First-principles data

- amorphous Ti0.50Si0.50 contact on Si (sample 23) with As at void site 1 of the film, next to 4 Ti and 3 Si atoms: DFT-r2SCAN extra volume due to the impurity atom 6.45 Å³, residual ΔE after dopant removal 0.00098 eV, absolute residual volume change after dopant removal 0.064 Å³